DFT results

Ag3Al5 (Cm), (010) surface, 7.3 Å film
functional: r²SCAN
average nearest-neighbor distance ⟨d$_{NN}$⟩: 2.684 angstrom
distance between the top and bottom atomic planes of the slab: 5.910 angstrom
shortest nearest-neighbor distance: 2.648 angstrom

CInZr$_6$ (11$\bar{2}$0) surface (R$\bar{3}$, No. 148), 12.8 Å thick layer
functional: r²SCAN
average nearest-neighbor distance ⟨d$_{NN}$⟩: 2.347 angstrom
distance between the top and bottom atomic planes of the slab: 11.79 angstrom
shortest nearest-neighbor distance: 2.127 angstrom

Mn2TiSe4 (Cm), (010) surface, 3.5 Å film
functional: r²SCAN
average nearest-neighbor distance ⟨d$_{NN}$⟩: 2.471 angstrom
distance between the top and bottom atomic planes of the slab: 2.778 angstrom
shortest nearest-neighbor distance: 2.421 angstrom

TiNbGe (P-62m), (10-10) surface, 5.9 Å film
functional: r²SCAN
average nearest-neighbor distance ⟨d$_{NN}$⟩: 2.609 angstrom
distance between the top and bottom atomic planes of the slab: 4.349 angstrom
shortest nearest-neighbor distance: 2.544 angstrom